Simulation summary

Compound, Symmetry, System, Functional, Result
Na3Sc2SbS6, C2/m, -, r2SCAN, E_f -1.59 eV atom⁻¹
La2ZrAg, P4/mmm, -, r2SCAN, g(E_F) 0.93 per eV per atom
Ti4AgSi4, C2/m, -, r2SCAN, ε′(633 nm) 2.1; ε″(633 nm) 19
Ca3Zn2Sn3, Cmcm, -, r2SCAN, D(E_F) with spin-orbit interaction 0.19 per eV per atom
RhP3O9, P-1, -, r2SCAN, average Bader volume of Rh 11.7 Å3; average Bader volume of P 2.9 Å3; average Bader volume of O 15.7 Å3
RuS3O9, Cc, -, r2SCAN, energy above hull (E_hull) 45 meV atom⁻¹; atomization energy per atom 4.22 eV atom⁻¹; ρ_calc 3.20 g/cm^3
Br6CuKTe, C2, -, r2SCAN+rVV10, NN Cu–Br separation 2.38 Å; NN Te–Br separation 2.68 Å; NN K–Br separation 3.25 Å
IrPtB, Fdd2, -, r2SCAN, average Bader volume of Ir 15.3 Å3; average Bader volume of Pt 16.3 Å3; average Bader volume of B 5.9 Å3
La2Rh3PdAs4, P-4m2, -, r2SCAN, electron occupation of the 5d subshell per lanthanum atom 2.2; centre of gravity of the occupied La 5d states with respect to the Fermi energy -2.72 eV; electron occupation of the 4f subshell per lanthanum atom 0.2; centre of gravity of the occupied La 4f states with respect to the Fermi energy -1.93 eV; electron occupation of the 4d subshell per rhodium atom 8.3; centre of gravity of the occupied Rh 4d states with respect to the Fermi energy -2.83 eV
simonite (As3HgS6Tl), -, -, r2SCAN, E_f -0.24 eV atom⁻¹
CNSb2Sc4, P-3m1, 121Sb Mössbauer spectrum, r2SCAN, "δ_IS (Sb, rel. to InSb) -0.43 mm/s; e²qQ for Sb 13.59 mm/s; principal component of the electric field gradient at the antimony site -31.0 ×10²¹ V/m²; EFG asymmetry parameter η at the Sb site 0.00"
SrAgTeBr, R-3m, -, r2SCAN+rVV10, "electron DOS effective mass 0.25 m₀; effective conduction band density of states (300 K) 3.2e+18 cm^-3; energy distance from the lowest conduction band to the next 0.22 eV; hole effective mass m_h* 1.2 m₀; m*_DOS,h 2.4 m₀; effective DOS N_v (T = 300 K) 9.5e+19 cm^-3"
silver zinc fluoride (AgZnF5), P21/c, -, r2SCAN, cell volume per atom 14.1 Å³ per atom
Cu2FSe, C2/m, -, r2SCAN, bare Drude plasma energy 3.38 eV; minimum unscreened ħω_p over polarizations 1.43 eV; lowest volume plasmon energy E_p 16.03 eV; plasmonic figure of merit −ε′/ε″ at 633 nm 0.27; total solar absorptance of an opaque surface 53 %; visible light transmission (VLT) through a 10 nm film 74 %
Sc6HfS8, Fm-3m, -, r2SCAN, computed band gap E_g 0.00 eV
lithium strontium plutonium nitride (LiSrPu2N4), Cmcm, -, r2SCAN, mean Bader charge on lithium atoms 0.84 e; mean Bader charge on strontium atoms 1.50 e; mean Bader charge on plutonium atoms 2.04 e; mean Bader charge on nitrogen atoms -1.61 e